Q: What does ωB97X-D3(BJ) give for the product complex of the gas-phase ligand exchange Rh(acac)(cod) + BCl3 → Rh(cod)Cl + BCl2OC(CH3)(CHC(CH3)(O)) (singlet; acac: acetylacetonate, cod: 1,5-cyclooctadiene)?
A: The B-O internuclear distance for the bond formed in going from reactants to products is 1.47 angstrom and the Mayer bond order of the B–O bond formed in the reaction is 1.93.